{"compound": "WC", "space_group": "P-6m2", "system": "freestanding 0.87-nm-diameter nanowire oriented along the [0001] direction, 16 atoms per repeat, as W8C8", "method": "RPBE on rescaled r2SCAN geometries", "largest atomic magnetic moment [μB]": 0.13, "lowest atomic magnetic moment (negative if opposed to the largest) [μB]": -0.12, "net sum of the atomic magnetic moments (per 16-atom cell) [μB]": 0.17}
{"compound": "Co", "space_group": "Fm-3m", "system": "freestanding 0.4-nm-thick (111)-oriented thin film, 2 atomic layers", "method": "RPBE on rescaled PBEsol geometries", "largest atomic magnetic moment [μB]": 1.74, "net sum of the atomic magnetic moments (per 2-atom cell) [μB]": 3.48}
{"compound": "Rh", "space_group": "Fm-3m", "system": "freestanding 0.67-nm-thick (110)-oriented thin film, 5 atomic layers, with 9.8 H atoms/nm² adsorbed in an ordered layer on the top face", "method": "r²SCAN", "remark": "magnetic here, unlike the bulk, perhaps spuriously; functionals differ widely on its moments", "largest atomic magnetic moment [μB]": 0.70, "lowest atomic magnetic moment (negative if opposed to the largest) [μB]": -0.01, "net sum of the atomic magnetic moments (per 6-atom cell) [μB]": 1.14}
{"compound": "ZrN", "space_group": "Fm-3m", "system": "freestanding 0.66-nm-thick (111)-oriented thin film, 5 atomic layers, both faces Zr-terminated", "method": "RPBE on rescaled r2SCAN geometries", "largest atomic magnetic moment [μB]": 0.43, "lowest atomic magnetic moment (negative if opposed to the largest) [μB]": -0.05, "net sum of the atomic magnetic moments (per 5-atom cell) [μB]": 0.81}